perovskite CaSnO3(001)/BaSiN2(010) was studied in r2SCAN+rVV10 with HSE06 band edges, where its valence-band edge of CaSnO3 above that of BaSiN2 equals -3.37 eV and its conduction-band edge of CaSnO3 above that of BaSiN2 equals -3.30 eV. Na2Te(111)/TeO3(10-11) was studied in r2SCAN+rVV10 with HSE06 band edges, where its valence-band edge of Na2Te above that of TeO3 equals 1.79 eV and its conduction-band edge of Na2Te above that of TeO3 equals 1.37 eV. Fm-3m MgO(100) on P63/mmc WSe2(0001) was studied in r2SCAN+rVV10 with HSE06 band edges, where its valence-band edge of MgO above that of WSe2 equals -1.21 eV and its conduction-band edge of MgO above that of WSe2 equals 4.07 eV. F-43m AlAs(110) on Ia-3 Lu2O3(110) was studied in r2SCAN+rVV10 with HSE06 band edges, where its valence-band edge of AlAs above that of Lu2O3 equals 2.29 eV and its conduction-band edge of AlAs above that of Lu2O3 equals -1.45 eV. ZnTe(110)/Y3Al5O12(110) was studied in r2SCAN+rVV10 with HSE06 band edges, where its valence-band edge of ZnTe above that of Y3Al5O12 equals 2.98 eV and its conduction-band edge of ZnTe above that of Y3Al5O12 equals -1.23 eV. Li2O(111)/trigonal Pr2O3(0001) was studied in r2SCAN+rVV10 with HSE06 band edges (remark: 4f levels left out), where its valence-band edge of Li2O above that of Pr2O3 equals 0.465 eV and its conduction-band edge of Li2O above that of Pr2O3 equals 1.94 eV. Within r2SCAN+rVV10 with HSE06 band edges, Pm-3m SrTiO3(100) on I41/a SrZnF4(001) is found to have a valence-band edge of SrTiO3 above that of SrZnF4 of 2.59 eV and a conduction-band edge of SrTiO3 above that of SrZnF4 of -1.73 eV. Within r2SCAN+rVV10 with HSE06 band edges, hexagonal BN(0001)/BaMg2Bi2(0001) is found to have a valence-band edge of BN above that of BaMg2Bi2 of -3.61 eV and a conduction-band edge of BN above that of BaMg2Bi2 of 1.33 eV. Within r2SCAN+rVV10 with HSE06 band edges, P-3m1 MgBr2(0001) on F-43m GaN(110), fit 3 is found to have a valence-band edge of MgBr2 above that of GaN of -1.59 eV and a conduction-band edge of MgBr2 above that of GaN of 0.867 eV. Li3Sb(110)/Ca4Sb2O(001), fit 2 was studied in r2SCAN+rVV10 with HSE06 band edges, where its valence-band edge of Li3Sb above that of Ca4Sb2O equals 0.429 eV and its conduction-band edge of Li3Sb above that of Ca4Sb2O equals 0.0926 eV. Within r2SCAN+rVV10 with HSE06 band edges, BeS(110)/ZnAl2S4(110) is found to have a valence-band edge of BeS above that of ZnAl2S4 of 0.375 eV and a conduction-band edge of BeS above that of ZnAl2S4 of 1.04 eV. Within r2SCAN+rVV10 with HSE06 band edges, CaF2(110)/SrMnO3(110) is found to have a valence-band edge of CaF2 above that of SrMnO3 of -3.02 eV and a conduction-band edge of CaF2 above that of SrMnO3 of 4.53 eV. Within r2SCAN+rVV10 with HSE06 band edges, I-42d CuGaS2(101) on Pna21 CdP2(110) is found to have a valence-band edge of CuGaS2 above that of CdP2 of -0.0729 eV and a conduction-band edge of CuGaS2 above that of CdP2 of -0.00647 eV. Si(100)/BiOCl(001) was studied in r2SCAN+rVV10 with HSE06 band edges, where its valence-band edge of Si above that of BiOCl equals 3.36 eV and its conduction-band edge of Si above that of BiOCl equals 1.11 eV. Within r2SCAN+rVV10 with HSE06 band edges, NaF(100)/ThSiO4(110) is found to have a valence-band edge of NaF above that of ThSiO4 of -2.52 eV and a conduction-band edge of NaF above that of ThSiO4 of -0.491 eV. P212121 GeF2(100) on P3221 SiO2(10-10) was studied in r2SCAN+rVV10 with HSE06 band edges, where its valence-band edge of GeF2 above that of SiO2 equals 2.43 eV and its conduction-band edge of GeF2 above that of SiO2 equals -0.295 eV. Within r2SCAN+rVV10 with HSE06 band edges, Fm-3m KBr(100) on Pnma SrZnO2(101) is found to have a valence-band edge of KBr above that of SrZnO2 of -1.05 eV and a conduction-band edge of KBr above that of SrZnO2 of 0.614 eV. Within r2SCAN+rVV10 with HSE06 band edges, Cmcm DyCl3(021) on Fm-3m PbTe(100) (remark: 4f levels left out) is found to have a valence-band edge of DyCl3 above that of PbTe of -3.87 eV and a conduction-band edge of DyCl3 above that of PbTe of 0.533 eV. Within r2SCAN+rVV10 with HSE06 band edges, MgBr2(0001)/BeSe(110) is found to have a valence-band edge of MgBr2 above that of BeSe of -1.50 eV and a conduction-band edge of MgBr2 above that of BeSe of 0.622 eV. Within r2SCAN+rVV10 with HSE06 band edges, CsCl(110)/CuGaS2(101) is found to have a valence-band edge of CsCl above that of CuGaS2 of -2.16 eV and a conduction-band edge of CsCl above that of CuGaS2 of 2.25 eV. Within r2SCAN+rVV10 with HSE06 band edges, NaBr(100)/LiO(10-12) is found to have a valence-band edge of NaBr above that of LiO of -0.913 eV and a conduction-band edge of NaBr above that of LiO of 0.0626 eV. Within r2SCAN+rVV10 with HSE06 band edges, BaF2(111)/CaMg2As2(0001) is found to have a valence-band edge of BaF2 above that of CaMg2As2 of -6.48 eV and a conduction-band edge of BaF2 above that of CaMg2As2 of 0.513 eV. CoF2(100)/TeO2(100) was studied in r2SCAN+rVV10 with HSE06 band edges, where its valence-band edge of CoF2 above that of TeO2 equals -0.480 eV and its conduction-band edge of CoF2 above that of TeO2 equals 0.361 eV. Within r2SCAN+rVV10 with HSE06 band edges, Fm-3m NaI(100) on Ia-3 In2O3(100) is found to have a valence-band edge of NaI above that of In2O3 of 1.49 eV and a conduction-band edge of NaI above that of In2O3 of 3.35 eV.